First-principles data

β-Ga2O3 (C2/m) with P on 4.17% of the Ga sites (1.6×10²¹ cm⁻³), periodic array of neutral dopants, site beside 4 O, at the undoped r2SCAN lattice, site symmetry m | r2SCAN meta-GGA (remark: not checked against measurements; another form is close in energy, and other methods may prefer it) | mean nearest-neighbor distance of P 1.825 Å | shortest nearest-neighbor distance of P 1.627 Å | longest nearest-neighbor distance of P 2.293 Å | displacement of P from the lattice site 0.29 Å | mean nearest-neighbor distance of the replaced atom in the undoped host 1.847 Å | mean linear lattice strain if the cell were freed 0.221 %